At the HSE06 level, a neighbouring Co_W + O_Se defect pair in a free-standing 2H-WSe2 monolayer (remark: such sites, shapes and spins missed their lab check) shows a net Bader charge of Co in the -1 charge state of 0.89 e, a minimum O–W distance for defect charge -1 of 1.96 angstrom, a net Bader charge of O in the -1 charge state of -1.15 e, a total spin magnetisation (q = -2) of 5 μB, a minimum Co–O distance for defect charge -2 of 2.18 angstrom and a net Bader charge of Co in the -2 charge state of 0.93 e.
At the r²SCAN level, a Co dopant on a C site in orthorhombic Si2CN4 (Aea2) shows a cobalt Bader net charge at a total defect charge of 0 of 1.21 e, a cobalt Bader net charge at a total defect charge of -2 of 0.88 e and a cobalt Bader net charge at a total defect charge of -3 of 0.95 e.
According to r²SCAN, a Co dopant on a Ga site in CuAu-I Ga0.5Al0.5As (alloy with ordered site occupancies) (remark: this charge state isn't settled) has a cobalt Bader net charge at a total defect charge of 0 of 0.52 e.